bare NiAl (110) substrate, I atom (bonded to Ti, and to Al of the surface; one of 2 alike) of intact adsorbed TiI4, areal coverage of 1.08 per square nanometer / r2SCAN ΔSCF on r2SCAN+rVV10 geometries (remark: its lab check passed, but had no case like this; at best metastable, as a reacted form is lower) / BE(I 3d5/2) relative to the Fermi edge with single-line experimental calibration: 619.42 eV
adsorbate-free Rh (111) facet, I atom (bonded to 3 Rh of the surface; one of 3 alike) of reacted SiI4 (split into ISi (on Rh) and 3 × I (on Rh)), areal coverage of 1.01 per square nanometer / RPBE ΔSCF on r2SCAN+rVV10 geometries (remark: its lab check passed, but had no case like this; other products may be lower) / BE(I 3d5/2) relative to the Fermi edge with single-line experimental calibration: 619.75 eV
clean (100) surface of silicon with p(2×2) ordering of buckled dimers, I atom (bonded to Hf; one of 2 alike) of intact adsorbed HfI4, areal coverage of 0.85 per square nanometer / r2SCAN ΔSCF on r2SCAN+rVV10 geometries (remark: its lab check passed, but had no case like this) / I 3d5/2 XPS peak position on a binding-energy scale zeroed at the adsorbate-free surface's vacuum level and calibrated with one measured line: 624.01 eV
(111)-oriented CoSi2 with a bare surface ending in the atomic planes Si, Co, Si, I atom (bonded to Co and Si of the surface) of reacted HI (split into I (on Co and Si) and H (on Co)), areal coverage of 0.91 per square nanometer / PBEsol ΔSCF on r2SCAN+rVV10 geometries (remark: its lab check passed, but had no case like this; other products may be lower) / BE(I 3d5/2) relative to the Fermi edge with single-line experimental calibration: 619.41 eV
bare Ru(0001), I atom (bonded to 3 Ru of the surface) of reacted HI (split into I (on Ru) and H (on Ru)), coverage 0.99 per nm² / PBEsol ΔSCF on r2SCAN+rVV10 geometries (remark: its lab check passed, but had no case like this; other products may be lower) / BE(I 3d5/2) relative to the Fermi edge with single-line experimental calibration: 619.98 eV
amorphous Si3N4 (NH2: 4.3 nm⁻², NH: 4.3 nm⁻²), I atom (bonded to Si) of intact adsorbed SiH2I2, areal coverage of 0.86 per square nanometer / HSE06 ΔSCF on r2SCAN+rVV10 geometries (remark: its lab check passed, but had no case like this; one small patch, and a learned potential made the glass; the surface is metastable, as it has a lower form; partly dissociated, with a bond stretched by over 18%) / I 3d5/2 XPS peak position on a binding-energy scale zeroed at the adsorbate-free surface's vacuum level and calibrated with one measured line: 623.94 eV
Ir(111)-(2×2) with 0.25 ML of O in fcc sites, I atom (in HISi; bonded to Si, and to Ir of the surface) of reacted SiH2I2 (split into HISi (on Ir and O), OH (with O from the slab, with no bond to the surface) and I (on Ir)), areal coverage of 0.98 per square nanometer / PBEsol ΔSCF on r2SCAN+rVV10 geometries (remark: its lab check passed, but had no case like this; other products may be lower) / BE(I 3d5/2) relative to the Fermi edge with single-line experimental calibration: 619.44 eV
bare (001) surface of C54-TiSi2, I atom (bonded to Ti of the surface; one of 2 alike) of reacted SiH2I2 (split into SiH2 (on Si and Ti) and 2 × I (on Ti)), areal coverage of 0.64 per square nanometer / PBEsol ΔSCF on r2SCAN+rVV10 geometries (remark: its lab check passed, but had no case like this; the thin slab distorts; the surface is metastable, as it has a lower form; other products may be lower) / BE(I 3d5/2) relative to the Fermi edge with single-line experimental calibration: 619.04 eV
hydroxylated α-Al2O3(0001) slab carrying 15.3 bridging OH groups per square nanometer of surface, I atom (bonded to Hf; accepting 2 H bonds from O; one of 4 alike) of intact adsorbed HfI4, areal coverage of 0.73 per square nanometer / HSE06 ΔSCF on r2SCAN+rVV10 geometries (remark: its lab check passed, but had no case like this) / I 3d5/2 XPS peak position on a binding-energy scale zeroed at the adsorbate-free surface's vacuum level and calibrated with one measured line: 622.84 eV
amorphous SiO2 with 4.1 Si-CH3 groups/nm², I atom (bonded to Hf; one of 4 alike) of intact adsorbed HfI4, areal coverage of 0.69 per square nanometer / PBEsol ΔSCF on r2SCAN+rVV10 geometries (remark: its lab check passed, but had no case like this; one small patch, and a learned potential made the glass; at best metastable, as a reacted form is lower) / I 3d5/2 XPS peak position on a binding-energy scale zeroed at the adsorbate-free surface's vacuum level and calibrated with one measured line: 623.83 eV
adsorbate-free Mo (110) facet, I atom (bonded to 3 Mo of the surface; one of 2 alike) of reacted SiH2I2 (split into Si (on Mo), 2 × H (on Mo) and 2 × I (on Mo)), areal coverage of 0.89 per square nanometer / PBEsol ΔSCF on r2SCAN+rVV10 geometries (remark: its lab check passed, but had no case like this; other products may be lower) / BE(I 3d5/2) relative to the Fermi edge with single-line experimental calibration: 620.23 eV
distorted, bare (100) slab of cubic TaN, I atom (in H2ISi; bonded to Si, and to Ta of the surface) of reacted SiH2I2 (split into H2ISi (on Ta) and I (on Ta)), areal coverage of 0.65 per square nanometer / RPBE ΔSCF on r2SCAN+rVV10 geometries (remark: its lab check passed, but had no case like this; the thin slab distorts; the surface is metastable, as it has a lower form; the slab is probably too thin, so it may be 0.4 eV off; other products may be lower) / BE(I 3d5/2) relative to the Fermi edge with single-line experimental calibration: 620.38 eV
TiN(111), with a full layer of O in the places of the next N, and H on one O in three, I atom (bonded to Hf; accepting an H bond from O; one of 4 alike) of intact adsorbed HfI4, coverage 1.08 per nm² / RPBE ΔSCF on r2SCAN+rVV10 geometries (remark: its lab check passed, but had no case like this; an idealized termination) / BE(I 3d5/2) relative to the Fermi edge with single-line experimental calibration: 619.43 eV
gaseous trifluoroiodomethane (CF3I), I atom (bonded to C), gas phase, single molecule / PBEsol ΔSCF on r2SCAN+rVV10 geometries / I 3d5/2 BE (vs. E_vac, one-point calibration to experiment): 627.59 eV / chemical shift ΔE_b of the iodine 3d5/2 binding energy relative to iodine bonded to hydrogen in HI vapour: 0.03 eV
gaseous iodomethane (CH3I), I atom (bonded to C), gas phase, single molecule / HSE06 ΔSCF on r2SCAN+rVV10 geometries / I 3d5/2 BE (vs. E_vac, one-point calibration to experiment): 626.71 eV / chemical shift ΔE_b of the iodine 3d5/2 binding energy relative to iodine bonded to hydrogen in HI vapour: -0.85 eV
bare RuAl (110) substrate, I atom (bonded to Ti, and to Ru of the surface) of intact adsorbed TiI4, areal coverage of 1.00 per square nanometer / r2SCAN ΔSCF on r2SCAN+rVV10 geometries (remark: its lab check passed, but had no case like this; partly dissociated, with a bond stretched by over 18%; at best metastable, as a reacted form is lower) / BE(I 3d5/2) relative to the Fermi edge with single-line experimental calibration: 619.48 eV
gaseous tantalum pentaiodide (TaI5), I atom (bonded to Ta; I-Ta 2.71 Å; one of 2 alike), gas phase, single molecule / HSE06 ΔSCF on r2SCAN+rVV10 geometries (remark: its lab check passed, but lacked some of these elements) / I 3d5/2 BE (vs. E_vac, one-point calibration to experiment): 625.72 eV / chemical shift ΔE_b of the iodine 3d5/2 binding energy relative to iodine bonded to hydrogen in HI vapour: -1.84 eV
bare W(110), I atom (bonded to 3 W of the surface; one of 2 alike) of reacted SiH2I2 (split into SiH2 (on W) and 2 × I (on W)), coverage 0.88 per nm² / RPBE ΔSCF on r2SCAN+rVV10 geometries (remark: its lab check passed, but had no case like this; other products may be lower) / BE(I 3d5/2) relative to the Fermi edge with single-line experimental calibration: 620.38 eV
clean (100) surface of germanium with p(2×2) ordering of buckled dimers, I atom (bonded to Ge of the surface) of reacted SiH2I2 (split into H2ISi (on Ge) and I (on Ge)), areal coverage of 0.78 per square nanometer / PBEsol ΔSCF on r2SCAN+rVV10 geometries (remark: its lab check passed, but had no case like this; other products may be lower) / I 3d5/2 XPS peak position on a binding-energy scale zeroed at the adsorbate-free surface's vacuum level and calibrated with one measured line: 624.03 eV
surface-hydroxylated m-HfO2(-111) (2.3 OH_t and 2.3 OH_br per nm²), I atom (in HHfI2O; bonded to Hf, and to Hf of the surface; accepting an H bond from O) of the adsorbed product of the step O-HfI3* + H2O → O-HfI2(OH)* + HI (earlier: HfI4 binds at O-H and loses I as HI), areal coverage of 0.76 per square nanometer / HSE06 ΔSCF on r2SCAN+rVV10 geometries (remark: its lab check passed, but had no case like this; the product may have lower forms) / I 3d5/2 XPS peak position on a binding-energy scale zeroed at the adsorbate-free surface's vacuum level and calibrated with one measured line: 624.30 eV